Computed values

Task: estimate the PET-OMat-S (machine-learned potential) result for In12SeS3 in #166.
Answer: energy of mixing from In3Se and In3S in the R-3m structure 3.581 meV/atom